Calculated properties

[HSE06, with the vacuum from r²SCAN+rVV10] (010)-oriented Zn2ZrTiN4 surface in Pm: ionization potential from the HSE06 hybrid functional = 4.58 eV, EA (HSE06, most stable surface) = 1.99 eV
[DD-r²SCANH with spin-orbit coupling] CsTeF5 (cesium pentafluorotellurate(IV)) in Pnma: computed E_gap = 9.22 eV
[HSE06] Zn2ThGe4O12 in R-3: computed min. direct gap = 5.33 eV, crystal density = 6.81 g/cm^3
[r2SCAN] Hf3Ti2Sn3 in P6_3/mcm: crystal density = 10.05 g/cm^3, formation energy with respect to competing phases = -23 meV/atom, E_coh = 5.26 eV atom⁻¹, DOS at the Fermi level = 0.52 per eV per atom
[r2SCAN] Hf2S (dihafnium sulfide) in P-3m1, (01-11) slab: specific surface energy = 1.43 J m⁻²
[our DFT code (r²SCAN)] ZnTe, doped with 10^18 cm⁻³ As, grown at 1000 °C with anion share 0.66 (remark: in holes, at the solubility limit): log10 of the doping limit in cm⁻³ = 20.04
[r²SCAN+rVV10] Sc2RePt in Fm-3m: net magnetization = 0.00 μ_B/atom
[r2SCAN] ZnAlF5 in C2/c: net magnetization = 0.00 μ_B/atom
[r2SCAN] AcRh3B2 in P6/mmm: net magnetization = 0.00 μ_B/atom
[the study of a defect (r²SCAN+rVV10, against HSE06's band edges)] NaAlPo2 in I4/mcm, H at an interstitial site: E_form (mid-gap Fermi level, growth conditions favoring the defect) = 1.90 eV
[VASP (PBEsol)] GaAs, doped with 10^18.5 cm⁻³ C, grown at 700 °C with anion share 0.2 and 10^−2 bar of hydrogen, annealed at 500 °C: log10 of the p-type carrier density in 1/cm³ = 18.50, acceptor transition level relative to the VBM = 0.0202 eV, log10 of the compensating charge density in e/cm³ = 12.87, μ − μ_sat = 1.02 eV
[VASP (PBEsol)] BP, doped with 10^18.55 cm⁻³ Be, grown at 1100 °C with anion share 0.1 (remark: an upper limit): log10 of the compensating charge density in e/cm³ = 12